Computed values

We ran transition-state theory on ωB97M-V//r2SCAN+rVV10 on the etch step (*Si)2(*SiH)SiH + HBr(g) → (*Si)2(*SiH)SiBr + H2(g) (HBr replacing H) on Si(100)-(2×1), with one H on each dimer atom (1.18 nm² cell) (remark: r2SCAN+rVV10 missed its lab check on barriers) and found that its log10 of the reaction rate per free site (s⁻¹) from the gas at 1 Torr and 25 °C is -15.7, its log10 of the reaction rate per free site (s⁻¹) from the gas at 1 Torr and 250 °C is -7.6, its log10 of the reaction rate per free site (s⁻¹) from the gas at 1 Torr and 600 °C is -3.2, its log10 of the surface reaction rate constant in s⁻¹ at 25 °C, from the adsorbed state is -8.9 and its log10 of the surface reaction rate constant in s⁻¹ at 250 °C, from the adsorbed state is 0.2.
We ran transition-state theory on ωB97M-V//r2SCAN+rVV10 with a CCSD(T) cluster correction on the reaction O-H* + SiMe3Cl → O-SiMe3* + HCl (first ligand exchange) on amorphous SiO₂ surface with an OH density of 4.1 nm⁻² (1.45 nm² cell) (remark: r2SCAN+rVV10 missed its lab check on barriers; one patch of a glass that a learned potential made; the reference surface relaxed to a lower form) and found that its log10 of the reaction rate per free site in s⁻¹ from the gas at 1 Torr and 100 °C is -8.4, its log10 of the reaction rate per free site in s⁻¹ from the gas at 1 Torr and 200 °C is -6.6, its log10 of the reaction rate per free site in s⁻¹ from the gas at 1 Torr and 300 °C is -5.4, its log10 of the reaction rate per free site in s⁻¹ from the gas at 1 Torr and 400 °C is -4.6, its log10 of the surface reaction rate constant in s⁻¹, starting from the adsorbed state, at 100 °C is -7.3 and its log10 of the surface reaction rate constant in s⁻¹, starting from the adsorbed state, at 200 °C is -3.4.